compound & symmetry & method & electron band mass [m_0] \\
\hline
orthorhombic Y$_{2}$GaSbO$_{7}$ & Imma & r²SCAN & 0.40 \\
half-Heusler HfPtGe & F-43m & r²SCAN & 0.98 \\
Hg2PBr & Pmma & r2SCAN+rVV10 & 0.18 \\
triclinic Ag$_{2}$ZrSe$_{3}$ & P1 & r²SCAN & 0.79 \\
triclinic C$_{23}$H$_{34}$O$_{3}$ & P1 & r2SCAN+rVV10 & 22.00 \\
monoclinic Eu(OH)I & C2/m & r²SCAN & 0.32 \\
Ruddlesden–Popper Cs2SnI2Cl2 & I4/mmm & r2SCAN+rVV10 & 0.36 \\
rhombohedral ZrNb$_{6}$Cl$_{18}$ & R$\bar{3}$ & r2SCAN+rVV10 & 5.40 \\
MgCoF6 & R-3 & r2SCAN+U & 47.00 \\
cubic Ca$_{6}$Sn$_{2}$NCl & Fm$\bar{3}$m & r2SCAN+rVV10 & 0.13 \\
tetragonal Cu$_{2}$MgSnTe$_{4}$ & I$\bar{4}$ & r2SCAN+rVV10 & 0.23 \\
monoclinic RbTi$_{2}$Cl$_{7}$ & P2$_{1}$/m & r2SCAN+U+rVV10 & 15.00 \\
Cs2SCl4 & I4/mmm & r2SCAN+rVV10 & 1.00 \\
orthorhombic MgScCrS$_{4}$ & Imma & r²SCAN & 1.00 \\
C22H30N4O2 & P-1 & r2SCAN+rVV10 & 1.40 \\
tetragonal Cs$_{2}$GeI$_{2}$Cl$_{4}$ & I4/mmm & r2SCAN+rVV10 & 0.44 \\
monoclinic Tl$_{2}$Fe(SO$_{4}$)$_{2}$·6H$_{2}$O & P2$_{1}$/c & r2SCAN+U & 0.97 \\
Ag2ScAlTe4 & I-4 & r2SCAN+rVV10 & 0.88 \\
trigonal Cs$_{3}$AgCd$_{2}$Br$_{8}$ & P$\bar{3}$m1 & r2SCAN+rVV10 & 0.37 \\
monoclinic Cs$_{3}$SiS$_{3}$ & C2/m & r2SCAN+rVV10 & 0.78 \\
orthorhombic NH$_{4}$FeMo$_{2}$O$_{8}$ & Pnma & r2SCAN+U & 15.00 \\
orthorhombic RbLaZnS$_{3}$ & Cmcm & r2SCAN+rVV10 & 0.54 \\
Ni(PF6)2 & P-1 & r2SCAN+U+rVV10 & 15.00 \\
rhombohedral FrPrTe$_{2}$ & R$\bar{3}$m & r2SCAN+rVV10 & 0.47 \\